Computed values

[r2SCAN+U+rVV10] RbKFe2Br8 in P-1: volume per atom = 36.0 Å3/atom
[r2SCAN+rVV10] Ta3SeBr4Cl3 in P3m1: valence-band separation Ev1 − Ev2 = 0.01 eV
[DFT (r2SCAN)] pyrochlore Pr2Ir2O7: 5d-projected electron count per Pr site in the occupied bands = 1.2, centroid of the occupied Pr 5d PDOS (EF = 0) = -4.69 eV, 5d-projected electron count per Ir site in the occupied bands = 6.7, centroid of the occupied Ir 5d PDOS (EF = 0) = -3.24 eV, 2p-projected electron count per O site in the occupied bands = 4.9, centroid of the occupied O 2p PDOS (EF = 0) = -4.40 eV
[DFT (r2SCAN)] scandium zirconium oxide Sc3ZrO in Cm: volume per atom = 19.2 Å3/atom